Computed values

We ran optB88-vdW on ordered CdS₀.₂Se₀.₄Te₀.₄ [R3m] and found that its formation energy is -0.53 eV per atom.
We ran PBEsol on the tantalum niobium vanadium carbide TaNb₂VC₂ [Cm] (ε_[100] = +1.2%, uniaxial) and found that its density of states within about 0.2 eV of the Fermi level is 0.405 states/eV per atom.
When ordered Mg₂Zr₀.₅Ti₀.₅O₄ [C2/m] is calculated with MACE-MPA-0+D3(BJ) (machine-learned potential), the volume is 11.4 Å³ per atom.
When BaPbZr2O6 [Pmm2] (at 2.5 GPa) is calculated with PBEsol (remark: doubtful), the hole mass (harmonic mean over directions) is 1.624 m_e.